Simulation summary

[CCSD(T)//ωB97X-D3(BJ)] electron-induced breakup of a free As(O)H₂ molecule into structurally rearranged As(O)H⁺, a neutral hydrogen atom and 2 outgoing electrons (remark: not checked against measurements): thermochemical reaction threshold ΔE(0 K) = 9.81 eV
[r2SCAN-D4/SMD//B3LYP-D4 with 12 explicit outer waters] the aqueous equilibrium [Zn(H2O)6]²⁺ + H2PO2⁻ ⇌ [Zn(H2PO2)(H2O)5]⁺ + H2O, ligand, in any protonation state: hypophosphite (remark: the same calculation in ωB97M-V/SMD missed its lab check; the method's mean absolute error on like measurements is 1.9 log units): log10 K_assoc at T = 25 °C = 1.2
[PBEsol ΔSCF on r2SCAN+rVV10 geometries] pristine tantalum (110) substrate, C atom (in C2H5S; bonded to 3 H and C) of reacted EtSH (split into C2H5S (on Ta) and H (on Ta)), θ = 0.81 nm⁻² (remark: its lab check passed, but had no case like this; other products may be lower): EB(C 1s) (EF = 0, calibrated to one experimental line) = 285.10 eV
[r2SCAN-D4/SMD//B3LYP-D4] Si-C bond-breaking step in wet etching of low-k OSG (modeled by the SiF₃-CH₃ cluster) by aqueous F⁻, no further explicit waters, etchant at 1 mol/L, associative path (remark: this method missed its lab check; the change with temperature is unreliable; rough, as its top isn't a saddle; B3LYP-D4 and ωB97M-V disagree, so the saddle may be misplaced; with so few waters the separated reactants lie too high, so the etchant seems too reactive): common logarithm of the transition-state theory (TST) rate per bond per second in 1 molar etchant at 80 °C = -22.8